Calculated properties

* Ti2SnC (R3m): PBEsol magnetic moment per atom 0.00 Bohr magnetons per atom
* GeClF (P21/c): r2SCAN+rVV10 mean atomic volume 21.7 Å³/atom
* Bi₂Li (P4/mmm, no. 123): r2SCAN+rVV10 energy relative to competing phases 34 meV atom⁻¹, Fermi-level density of states 0.36 per eV per atom
* Sn₂NaKO₃ (P1, no. 1): PBEsol mean atomic volume 19.5 Å³/atom
* ZnAuNb₃ (P2₁3, no. 198): PBEsol mean linear thermal expansion coefficient at 300 K (full QHA, PBEsol) 8.6 ppm/K, magnitude ratio of negative to positive mode contributions to the CTE at 300 K (PBEsol) 0.0 %
* Pd₃Na₂O₄ (Immm, no. 71): r²SCAN D_calc 6.49 g/cm3, energy relative to competing phases -5 meV atom⁻¹, cohesive energy of the solid 3.86 eV per atom; vs experimental value: density = 6.49 g/cm³ (orthorhombic, X-ray density, X-ray diffraction)
* Zr2Pt2GaBi (P-4m2): r²SCAN K0 139 GPa
* Ir₅Fe (P4/mmm, no. 123): r²SCAN vF (rms) 4.82 10⁵ m/s